Calculated properties

single Cu adatom at an A-type step on Cu(111) with Bi in every other edge site by r2SCAN+rVV10 (remark: the adatom is metastable, as it's lower once it enters or rearranges the surface; the added element's arrangement is assumed) -> distance to the nearest Cu atom (at the step's foot) 2.37 Å, Bader charge (at the step's foot) 0.02 e, magnitude of its Hirshfeld spin moment (at the step's foot) 0.00 μB